## gas-phase dissociation Me2S⁺ → SMe⁺ + CH3, parent molecule: dimethyl sulfide
ωB97M-V//ωB97X-D3(BJ) results
remark: not checked against measurements
dissociation energy (T = 0 K): 3.74 eV

## Mo(110), with half a layer of O in threefold hollows (2×1), O atom (bonded to C, and to 2 Mo of the surface) of intact adsorbed tricarbonyl(1,3-cyclohexadiene)ruthenium, coverage 0.89 per nm²
RPBE ΔSCF on r2SCAN+rVV10 geometries results
remark: not checked against measurements; at best metastable, as a reacted form is lower
core-level O 1s binding-energy shift (relative to O bonded to C in gaseous Ru(chd)(CO)3, after adding the adsorbate-free surface's work function): -2.65 eV

## Al-terminated θ-CuAl2(110) / about 5 Å of melt-quenched TaN / Al-terminated θ-CuAl2(110) junction, the lowest in energy of 3 small samples, listed from the bottom up, close-packed rows parallel
PBEsol + Landauer transport results
remark: the same calculation in r2SCAN missed its lab check on sharp joins of pure metals; a learned potential made the glass; the film has reacted with the leads
Sharvin-corrected specific resistance: 2.89 fΩ m²
mean electron reflection probability: 72.5 %
Landauer conductance per unit cross-sectional area: 0.2511 ×10¹⁵ S/m²

## MoCl3I···SiH2ClI product complex formed by gas-phase ligand exchange between MoCl4 and SiH2I2, triplet
ωB97M-V//ωB97X-D3(BJ) results
remark: not checked against measurements
enthalpy at 298 K with respect to the infinitely separated reactants: -31.9 kJ mol⁻¹

## bond scission in a free SiH2(OH2) molecule to form SiH2 and H2O
B2GP-PLYP-D3(BJ)//ωB97X-D3(BJ) results
remark: not checked against measurements
energy required to break the bond at T = 0 K: 0.55 eV

## cubic Ir [Fm-3m, cubic], Ti on Ir's site at the 1/2⟨110⟩ 60° dislocation, Burgers vector 1/2⟨110⟩, line along ⟨110⟩, glide plane (111), one defect per 8.1 Å of line
PBEsol results
nearest-neighbor distance of Ti at the dislocation core: 2.6 angstrom
Löwdin charge on Ti at the dislocation core: 0.34 e
distance of the lowest-energy site from the dislocation core centre: 4.2 angstrom
excess Voronoi volume of its most stable site in the clean dislocation core: 8.2 %

## amorphous HfO2 with 6.7×10¹⁴ OH/cm², (cyclopentadienyl)tris(dimethylamido)hafnium adsorbed on a full inhibitor layer of hexanethiol (bound by HexSH + OH* → C6H13S* + H2O; 4.2 per nm²), less one molecule per cell,, 1.19 nm² cell
r2SCAN+rVV10 results
remark: one patch of a glass that a learned potential made; the reference layer relaxed to a lower form
smallest adsorbate–inhibitor H–H separation: 2.13 angstrom
precursor Hf height relative to the top of the undisturbed layer (highest heavy atom): 1.2 angstrom
net QTAIM (Bader) charge of the adsorbed species: 0.01 e

## bare amorphous InGaZnO4, Si atom (bonded to 4 F, and to 2 O of the surface) of intact adsorbed SiF4, coverage 0.86 per nm²
PBEsol ΔSCF on r2SCAN+rVV10 geometries results
remark: not checked against measurements; one small patch, and a learned potential made the glass
Si 2p3/2 core-level shift with respect to Si bound to 4 F atoms in gaseous SiF4: -2.66 eV

## the gas-phase dissociative electron attachment e⁻ + Sb(vinyl)2 → Sb(vinyl)⁻ + C2H3
PBE0-D3(BJ)//ωB97X-D3(BJ) results
remark: not checked against measurements
thermochemical threshold at 0 K: 1.53 eV

## gaseous GeH, name: germylidyne radical
ωB97X-D3(BJ) results
Hirshfeld charge of the germanium atom: 0.11 e
Hirshfeld charge of the hydrogen atom: -0.11 e
integrated spin density on the Ge atom (Hirshfeld partitioning): 0.97
integrated spin density on the H atom (Hirshfeld partitioning): 0.03

## rock-salt LaSb [Fm-3m], r2SCAN structure
HSE06 + Boltzmann transport with a constant relaxation time results
remark: the same calculation in r2SCAN missed its lab check on Hall coefficients for a constant mean free path; without dispersion, so weakly bound layers or chains may lie too far apart; its Fermi surface is small, so slight doping could change this greatly
weak-field ordinary Hall coefficient at 295 K: -82.7 ×10⁻¹⁰ m³/C

## amorphous In-Ga oxide (In:Ga = 1:1), In atom (with a share of the trapped electrons; neighbours O at 2.08, 2.11 and 2.27 Å; nearest metal Ga at 2.65 Å; 1.47 Å from the defect) at an O vacancy holding one H (charge -1; as H on metal; the missing O was bonded to 1 In and 2 Ga; nearest metals In at 1.5 Å, Ga at 1.7 Å, Ga at 2.7 Å, Ga at 3.5 Å and In at 3.7 Å)
r2SCAN results
remark: such values missed their lab check, which had only other elements; a learned potential made the glass; metals trap two of the electrons, and in HSE06 such forms are almost never as stable as charge +1
indium-115 quadrupolar coupling C_Q: -421 MHz
η_Q: 0.85

## HF-mediated Ge–O bond cleavage of Ge(OH)3-OH in water, 3 further explicit waters, etchant at 1 mol/L, associative path
PBE0-D3(BJ)/SMD//B3LYP-D4 results
remark: this method missed its lab check
Gibbs free energy barrier at 25 °C (largest rise from the reactants or any preceding minimum): 39.1 kJ mol⁻¹
log10 of the pseudo-first-order Eyring rate constant per bond in s⁻¹ at 25 °C and 1 mol/L etchant: 5.9

## Pbca HfO2 doped with 3.12% Ca on the cation sublattice, with 1.56% charge-compensating plus 1.56% uncompensated vacancies on the O sublattice, stress-free, one quasi-random Hf31CaO62 cell
HSE06 on r2SCAN+rVV10 geometries results
remark: not checked against measurements
theoretical E_g (counting any defect levels): 2.57 eV

## orthorhombic NiSi [Pnma, orthorhombic], V_Ni
PBEsol + transition-state theory with r2SCAN vibrations results
remark: the same calculation in r2SCAN missed its lab check on diffusion in compounds; a lower path may exist
log10(D_defect,b / cm² s⁻¹) at 300 °C: -19.0

## amorphous In-Ga-Zn oxide (In:Ga:Zn = 1:3:6), O atom (neighbours Ga at 1.86 Å (which has 4 O), Zn at 1.96 Å (4 O), In at 2.15 Å (6 O); 2.49 Å from the defect) at an O vacancy (charge +2; the missing O was bonded to 1 Ga and 3 Zn; nearest metals Zn at 2.1 Å, Ga at 2.3 Å, Zn at 2.5 Å, Zn at 2.6 Å and Zn at 3.1 Å)
r2SCAN ΔSCF results
remark: not checked against measurements; a learned potential made the glass; includes a lasting rearrangement of the glass; without the cell's charged background, about 0.2 eV higher per unit of positive charge
XPS chemical shift ΔE_b of the O 1s level relative to its mean in the defect-free film: -0.48 eV

## the gas-phase ion-pair formation e⁻ + GeCl2(OH2) → GeCl(OH2)⁺ + Cl⁻ + e⁻
PBE0-D3(BJ)//ωB97X-D3(BJ) results
remark: not checked against measurements
thermochemical threshold at 0 K: 7.11 eV

## amorphous SiO2 with 4.1×10¹⁴ OH/cm², reaction O-[C3H9Si]* + Hf(OtBu)4 → O-Hf(OtBu)3* + [C3H9Si]OtBu (Hf(OtBu)4 = tetrakis(tert-butoxo)hafnium) at a full inhibitor layer of (dimethylamino)trimethylsilane (bound by SiMe3(NMe2) + H* → SiC3H9* + C2H7N; 2.8 per nm²), less one molecule per cell,, 1.45 nm² cell, gas at 10 Pa
transition-state theory on ωB97M-V//r2SCAN+rVV10 results
remark: not checked against measurements; one patch of a glass that a learned potential made; the slab has a lower form; with estimated vibrations
common logarithm of the net per-site reaction rate in s⁻¹ at 150 °C, competition from other reactions ignored: -26.6
common logarithm of the net per-site reaction rate in s⁻¹ at 250 °C, competition from other reactions ignored: -22.7
common logarithm of the net per-site reaction rate in s⁻¹ at 350 °C, competition from other reactions ignored: -20.1

## AlN(0001) with NH2 on three of every four top Al atoms and NH3 on the fourth, with adsorbed B2H6, coverage 1.00 per nm², intact
r2SCAN+rVV10 results
remark: the slab has an unscreened polarization field
E_def,surf: 0.01 eV
E(adsorbate in adsorbed geometry) − E(relaxed free adsorbate): 0.00 eV
ΔE_int of the deformed adsorbate and slab: -0.28 eV
adsorption energy contribution from nonlocal vdW correlation: -0.16 eV

## reaction Co(CO)* → Co* + CO* on Si-terminated CoSi2(111) precovered with 16.1 Si per nm², 1.12 nm² cell
harmonic transition-state theory on RPBE//rev-vdW-DF2 results
remark: the saddle has no imaginary mode on a rigid slab
log10 of the forward rate constant in s⁻¹ at 200 °C: -6.9
log10 of the forward rate constant in s⁻¹ at 300 °C: -3.4
log10 of the forward rate constant in s⁻¹ at 400 °C: -1.0
log10 k_b (s⁻¹ per site, unit coverages) at 300 °C: 12.4

## reaction SiN(C(CH3)(NCH(CH3)2))(CH(CH3)2)* → iPr-amd* + Si* on Cu(111), iPr-amd: N,N'-diisopropylacetamidinate
harmonic transition-state theory on RPBE//rev-vdW-DF2 results
log10 of the forward rate constant in s⁻¹ at 200 °C: -1.8
log10 of the forward rate constant in s⁻¹ at 300 °C: 0.7
log10 of the forward rate constant in s⁻¹ at 400 °C: 2.4
log10 k_b (s⁻¹ per site, unit coverages) at 300 °C: 9.5

## tetragonal (P42/nmc) Hf0.5Zr0.5O2 with Al on 12.5% of the cation sites, Si on 6.25% of the cation sites and compensating vacancies on 3.12% of the O sites, stress-free, one quasi-random Hf13Zr13Al4Si2O62 cell
r2SCAN results
remark: not checked against measurements; the tetragonal cell is distorted, and is tetragonal only on average
shortest lattice parameter of the pseudocubic cell: 5.012 angstrom
pseudocubic lattice parameter b_pc, with a_pc ≤ b_pc ≤ c_pc: 5.055 angstrom
max(a_pc, b_pc, c_pc): 5.226 angstrom

## a-In-Zn-O (cation ratio In:Zn = 1:2), In atom (with a share of the trapped electrons; neighbours O at 2.14, 2.15 and 2.17 Å; nearest metal Zn at 2.63 Å; 1.3 Å from the defect) at an O vacancy (charge 0; the missing O was bonded to 1 In and 3 Zn; nearest metals In at 1.3 Å, Zn at 1.7 Å, Zn at 2.4 Å, Zn at 2.6 Å and Zn at 3.5 Å)
HSE06 ΔSCF on r2SCAN geometries results
remark: not checked against measurements; a learned potential made the glass
XPS chemical shift ΔE_b of the In 3d level relative to its mean in the defect-free film: 0.27 eV

## wurtzite AlN with 16.7% Mg and 16.7% Si on the cation sublattice, stress-free, one quasi-random Al32Mg8Si8N48 cell
r2SCAN+rVV10 results
effective coordination number of aluminum: 3.9
average bond length of Al: 1.884 angstrom
effective coordination number of magnesium: 3.9
average bond length of Mg: 2.029 angstrom
effective coordination number of silicon: 3.9
average bond length of Si: 1.769 angstrom

## two-atom system of uncharged Al and Y in free space, lowest electronic state found, head-on collision, by centre-of-mass energy
scalar-relativistic CCSD(T) results
remark: not checked against measurements
distance of closest approach at 1 eV: 2.148 angstrom
distance of closest approach at 3 eV: 1.936 angstrom
distance of closest approach at 10 eV: 1.616 angstrom
distance of closest approach at 30 eV: 1.329 angstrom
distance of closest approach at 100 eV: 1.021 angstrom
distance of closest approach at 300 eV: 0.735 angstrom

## Mg in place of one Nb atom 2.2 Å below the Nb(110) surface
BEEF-vdW on rescaled rev-vdW-DF2 geometries results
remark: the same calculation in rev-vdW-DF2 missed its lab check on pure metals
substitution energy E_sub (Mg on the Nb site, elemental solid reference states): 1.08 eV
seg. energy (ref. like site at depth 4.6 Å, negative favors this site): 0.28 eV

## gaseous SCl, name: sulfur monochloride
binary-encounter-Bethe (BEB) theory on Hartree-Fock orbitals with an ωB97M-V threshold results
remark: not checked against measurements
total cross section for ionization by electron impact at 10 eV: 0.0254 Å²
total cross section for ionization by electron impact at 12 eV: 0.338 Å²
total cross section for ionization by electron impact at 15 eV: 1.03 Å²
total cross section for ionization by electron impact at 20 eV: 2.66 Å²
total cross section for ionization by electron impact at 30 eV: 4.75 Å²
total cross section for ionization by electron impact at 50 eV: 6.33 Å²

## a 3-layer stack of H-MoTe2 in AbA BcB AbA stacking, sites lettered from the bottom, anions in capitals, doped by two symmetric gates, carriers at 300 K, atoms held fixed
rev-vdW-DF2 results
remark: not checked against measurements
fraction of free carriers localised on layer 1 from the bottom at an electron concentration of 1×10¹³ cm⁻²: 0.31
fraction of free carriers localised on layer 2 from the bottom at an electron concentration of 1×10¹³ cm⁻²: 0.38
fraction of free carriers localised on layer 3 from the bottom at an electron concentration of 1×10¹³ cm⁻²: 0.31
fraction of free carriers localised on layer 1 from the bottom at an electron concentration of 3×10¹³ cm⁻²: 0.33
fraction of free carriers localised on layer 2 from the bottom at an electron concentration of 3×10¹³ cm⁻²: 0.35
fraction of free carriers localised on layer 3 from the bottom at an electron concentration of 3×10¹³ cm⁻²: 0.33

## the gas-phase ion-pair formation e⁻ + SiF2I2 → SiFI2⁺ + F⁻ + e⁻
B2GP-PLYP-D3(BJ)//ωB97X-D3(BJ) results
remark: not checked against measurements
thermochemical threshold at 0 K: 10.52 eV

## O vacancy holding two H in amorphous In-Ga oxide (In:Ga = 1:2), mean over sites
HSE06 + transition-state theory with r2SCAN prefactors results
remark: a learned potential made the glass; not checked against measurements; a larger cell would probably lower r2SCAN's barrier at some sites
log10(Γ/s⁻¹) of the minimum-barrier 2 H(metal) → H(metal) + hydroxyl transition, q = 0, T = 100 °C: -3.2
log10(Γ/s⁻¹) of the minimum-barrier 2 H(metal) → H(metal) + hydroxyl transition, q = 0, T = 250 °C: 1.5
log10(Γ/s⁻¹) of the minimum-barrier 2 H(metal) → H(metal) + hydroxyl transition, q = 0, T = 400 °C: 4.1

## gas-phase reaction SnF3 → SnF2 + F
a collision-limit estimate on CCSD(T)//PBE0-D3(BJ) results
remark: not checked against measurements
log10(k∞,max/s⁻¹) at 200 °C: -10.1
log10(k∞,max/s⁻¹) at 300 °C: -5.4
log10(k∞,max/s⁻¹) at 400 °C: -2.2

## monoclinic Ga2O3, Co_Ga, charge -1, spin 3/2, on the Ga site with 6 O at a mean 2.00 Å, about Cs symmetry, nucleus: Co with 6 O at 2.00 to 2.18 Å, part of the defect and with the most spin
PBEsol on HSE06 geometries results
spin density integrated over the atom's Voronoi cell: 2.618 electrons